When CaCuP₄O₁₂ [C2/c] is calculated with DFT (r2SCAN), the largest atom-resolved magnetic moment is 0.75 Bohr magnetons, the net magnetization is 0.00 T and the min(E_non-FM) − E_FM is -4 meV per magnetic atom.

We ran DFT (r2SCAN) on Mn2Fe5GaN8 [Cmm2] and found that its E_f is -0.26 eV atom⁻¹.